DFT results

| Crystal | Space group | Method | D(E) averaged from about 0.2 eV below to about 0.2 eV above EF [states/eV per atom] | Spin polarization ratio near the Fermi energy [%] | Maximum site-projected spin moment [μ_B] |
|---|---|---|---|---|---|
| RuMnP4 | #10 | DFT-r2SCAN | 0.239 | -40.24 | 2.275 |